half-Heusler PdErSb, T = 300 K / r²SCAN / cubic forces at classical thermal displacements percent of harmonic 16 / four phonon percent of heat carrying phonons scattering 7 / tunnelling percent of conductivity 1